clean W(110), surface W atom (bonded to 10 W, and to O and C of the adsorbate; level with the adsorbate-free surface's top heavy atom; one of 3 alike) beside intact adsorbed Mo(CO)6, adsorbed at a surface density of 0.88 × 10¹⁴ per cm² | r²SCAN ΔSCF on r²SCAN+rVV10 geometries (remark: its lab check passed, but had no case like this; at best metastable, as a reacted form is lower) | W 4f7/2 core-level binding energy relative to E_F (calibrated against one experimental peak) 31.35 eV | W 4f7/2 BE shift from the substrate signal -0.04 eV | initial-state term of ΔE_B(W 4f7/2) relative to the substrate line 0.05 eV | final-state relaxation term in BE(W 4f7/2) − BE(substrate W 4f7/2) -0.09 eV